Calculated properties

diniobium pentoxide (Nb2O5) [Pmmn], (010)-oriented surface, 6.4 Å thick film
functional: PBEsol
mean distance to the closest neighbouring atom: 1.871 Å
extent of the slab's atomic coordinates along the surface normal: 4.572 Å
separation of the closest pair of atoms: 1.824 Å

La3YO6 [P3m1], (11-20)-oriented surface, 5.8 Å thick film
functional: PBE
VBM depth below vacuum: 3.65 eV

elemental tin (Sn) [Imma]
functional: PBE
calculated energy gap: 0.00 eV
lab value: Sn (α): band gap 0.0 eV (300 K, direct)

AgO4I [I-42m], (100)-oriented surface, 13.0 Å thick film
functional: RPBE
calculated energy gap: 0.36 eV
lab value: bulk AgO4I (I41/a): optical gap 1.69 eV (powder, direct, UV-vis diffuse reflectance)